Task: estimate the HSEsol result for B1 InP (remark: doubtful).
Answer: density of states within about 0.4 eV of the Fermi energy 0.336 states/eV per atom

Q: What does LDA give for Ru2Cl5I [Amm2]?
A: The density of states within about 0.4 eV of the Fermi energy is 0.734 states/eV per atom.

Task: estimate the LDA result for MgScPt6 [P4/mmm, #123].
Answer: density of states within about 0.4 eV of the Fermi energy 0.732 states/eV per atom

Q: What does HSE06 give for neutral antisite Mg on the Cu sublattice in MgScNiCu [F-43m, #216] (32-atom cell)?
A: The density of states within about 0.4 eV of the Fermi energy is 0.524 states/eV per atom.